HSEsol gives the (11-20) surface of Hg2SeTe (space group P3m1) (4.4 Å film) an ionization energy of 5.74 eV.